Mg2Rh3Ga [P-3m1]
functional: r2SCAN
elastic stiffness constant C11: 273 GPa
elastic stiffness constant C12: 106 GPa
elastic stiffness constant C13: 94.7 GPa
elastic stiffness constant C33: 280 GPa
elastic stiffness constant C44: 78.0 GPa
elastic stiffness constant C14: -8.6 GPa

Rh₃Co₃Mo₂ [#6]
functional: r2SCAN
elastic stiffness constant C44: 102 GPa
elastic stiffness constant C55: 107 GPa
elastic stiffness constant C66: 107 GPa
elastic stiffness constant C15: 4.1 GPa
elastic stiffness constant C25: 12.6 GPa
elastic stiffness constant C35: -17.3 GPa

Pd₂Sr₂Ba [#36]
functional: r2SCAN+rVV10
elastic stiffness constant C44: 11.5 GPa
elastic stiffness constant C55: 20.3 GPa
elastic stiffness constant C66: 3.7 GPa

Au₄YLa [#12]
functional: r2SCAN
elastic stiffness constant C11: 160 GPa
elastic stiffness constant C12: 86.0 GPa
elastic stiffness constant C13: 85.0 GPa
elastic stiffness constant C22: 106 GPa
elastic stiffness constant C23: 52.7 GPa
elastic stiffness constant C33: 96.0 GPa

Rh₂CoSe₆ [#12]
functional: r2SCAN
elastic stiffness constant C46: -11.2 GPa

SnGaCuS₄ [#82]
functional: r2SCAN
elastic stiffness constant C16: 1.0 GPa

ThAsO₄Cl [#12]
functional: r2SCAN
elastic stiffness constant C44: 13.1 GPa
elastic stiffness constant C55: 35.4 GPa
elastic stiffness constant C66: 9.5 GPa
elastic stiffness constant C15: 15.6 GPa
elastic stiffness constant C25: -0.9 GPa
elastic stiffness constant C35: 3.9 GPa

K2CoO2 [P21/c]
functional: r2SCAN+U
elastic stiffness constant C44: 11.2 GPa
elastic stiffness constant C55: 16.7 GPa
elastic stiffness constant C66: 17.5 GPa
elastic stiffness constant C15: 3.5 GPa
elastic stiffness constant C25: 7.2 GPa
elastic stiffness constant C35: 3.0 GPa

CaLaCoNbO6 [Pc]
functional: r2SCAN+U
elastic stiffness constant C46: 1.9 GPa

Pd4AgTe [P21/m]
functional: r2SCAN
elastic stiffness constant C46: -1.8 GPa

MnFeCo2 [P4/mmm]
functional: r2SCAN
elastic stiffness constant C11: 305 GPa
elastic stiffness constant C12: 137 GPa
elastic stiffness constant C13: 133 GPa
elastic stiffness constant C33: 298 GPa
elastic stiffness constant C44: 150 GPa
elastic stiffness constant C66: 149 GPa

C₁₇H₁₅NO₄ [#1]
functional: r2SCAN+rVV10
elastic stiffness constant C45: -0.4 GPa
elastic stiffness constant C46: 3.0 GPa
elastic stiffness constant C56: 0.5 GPa

C₁₀H₈F₃NO [#2]
functional: r2SCAN+rVV10
elastic stiffness constant C24: -0.5 GPa
elastic stiffness constant C25: 0.0 GPa
elastic stiffness constant C26: 2.8 GPa
elastic stiffness constant C34: 3.9 GPa
elastic stiffness constant C35: 0.1 GPa
elastic stiffness constant C36: -0.7 GPa

C16H11Cl4CsO6 [P-1]
functional: r2SCAN+rVV10
elastic stiffness constant C45: -2.3 GPa
elastic stiffness constant C46: 2.1 GPa
elastic stiffness constant C56: 1.4 GPa

ordered Hf₀.₅Zr₀.₅Rh [#63]
functional: r2SCAN
elastic stiffness constant C44: 97.7 GPa
elastic stiffness constant C55: 77.3 GPa
elastic stiffness constant C66: 48.1 GPa

Co₂LaAsN [#63]
functional: r2SCAN
elastic stiffness constant C11: 227 GPa
elastic stiffness constant C12: 95.4 GPa
elastic stiffness constant C13: 116 GPa
elastic stiffness constant C22: 279 GPa
elastic stiffness constant C23: 57.7 GPa
elastic stiffness constant C33: 213 GPa

Y8Si3Te4Se [R-3m]
functional: r2SCAN+rVV10
elastic stiffness constant C11: 126 GPa
elastic stiffness constant C12: 33.7 GPa
elastic stiffness constant C13: 46.7 GPa
elastic stiffness constant C33: 113 GPa
elastic stiffness constant C44: 57.5 GPa
elastic stiffness constant C14: -18.6 GPa

C₁₄H₈AgN₅ [#15]
functional: r2SCAN+rVV10
elastic stiffness constant C46: 1.7 GPa

Cu₂SF [#74]
functional: r2SCAN
elastic stiffness constant C44: 13.8 GPa
elastic stiffness constant C55: 10.2 GPa
elastic stiffness constant C66: 31.5 GPa

Na10CaSn12 [I-43m]
functional: r2SCAN
elastic stiffness constant C11: 34.3 GPa
elastic stiffness constant C12: 18.2 GPa
elastic stiffness constant C44: 16.5 GPa

actinium trichloride [#176]
functional: r2SCAN+rVV10
elastic stiffness constant C11: 42.8 GPa
elastic stiffness constant C12: 19.9 GPa
elastic stiffness constant C13: 26.8 GPa
elastic stiffness constant C33: 72.2 GPa
elastic stiffness constant C44: 25.3 GPa

MoTa₆ [#166]
functional: r2SCAN
elastic stiffness constant C11: 303 GPa
elastic stiffness constant C12: 160 GPa
elastic stiffness constant C13: 168 GPa
elastic stiffness constant C33: 298 GPa
elastic stiffness constant C44: 65.6 GPa
elastic stiffness constant C14: -1.7 GPa

MgNi2Ge2 [I4/mmm]
functional: r2SCAN
elastic stiffness constant C11: 144 GPa
elastic stiffness constant C12: 73.9 GPa
elastic stiffness constant C13: 105 GPa
elastic stiffness constant C33: 187 GPa
elastic stiffness constant C44: 12.9 GPa
elastic stiffness constant C66: -0.1 GPa

ordered Ba₁.₅Ca₀.₅SiO₄ [#164]
functional: r2SCAN
elastic stiffness constant C11: 162 GPa
elastic stiffness constant C12: 55.0 GPa
elastic stiffness constant C13: 46.9 GPa
elastic stiffness constant C33: 201 GPa
elastic stiffness constant C44: 46.9 GPa
elastic stiffness constant C14: -12.4 GPa